Computed values

compound; space group; system; method; remark; result
Si; Fd-3m; under a constant hydrostatic pressure of 4 GPa, in shear on (111) along [11-2], other stresses relaxed, stress and strain counted from the hydrostatic state; DFT-r2SCAN; on a k-mesh that may miss the band edges; "calculated band gap (at 38.5% shear strain) 0.00 eV; calculated band gap (at 42% shear strain) 0.00 eV"
aluminum nitride (AlN); P63mc; ordered alloy with Si on 1 of 8 N sites, B4 parent lattice, cell formula Al8N7Si, cell symmetry P3m1, total charge 0, tensile axis [0001], uniaxial stress conditions; DFT-r2SCAN; "run without spin, though a magnetic state lies lower at the highest stress; on a k-mesh that may miss the band edges"; "calculated band gap (from the highest filled to the lowest empty level, so zero if the guest adds carriers, at 0% tensile strain) 0.00 eV; calculated band gap (from the highest filled to the lowest empty level, so zero if the guest adds carriers, at 1% tensile strain) 0.00 eV; calculated band gap (from the highest filled to the lowest empty level, so zero if the guest adds carriers, at 2.5% tensile strain) 0.00 eV; calculated band gap (from the highest filled to the lowest empty level, so zero if the guest adds carriers, at 5% tensile strain) 0.00 eV; calculated band gap (from the highest filled to the lowest empty level, so zero if the guest adds carriers, at 7.5% tensile strain) 0.00 eV; calculated band gap (from the highest filled to the lowest empty level, so zero if the guest adds carriers, at 8.8% tensile strain) 0.00 eV"
C; Fd-3m; in tension along [110], other stresses relaxed; DFT-r2SCAN; on a k-mesh that may miss the band edges; "calculated band gap (at 12.5% tensile strain) 1.55 eV; calculated band gap (at 15% tensile strain) 1.14 eV; calculated band gap (at 17.5% tensile strain) 0.80 eV"
HfO2; P21/c; cleavage on the (001) plane, baddeleyite structure, axes a < b < c, β = 100°, cut between atomic planes 0.21 Å apart, with O outermost on both sides; DFT-r2SCAN; on a k-mesh that may miss the band edges; "calculated band gap (at a rigid opening of 0.15 Å) 4.56 eV; calculated band gap (at a rigid opening of 0.3 Å) 4.37 eV; calculated band gap (at a rigid opening of 0.45 Å) 4.10 eV; calculated band gap (at a rigid opening of 0.49 Å) 4.04 eV; calculated band gap (at a rigid opening of 0.6 Å) 3.90 eV; calculated band gap (at a rigid opening of 0.8 Å) 3.74 eV"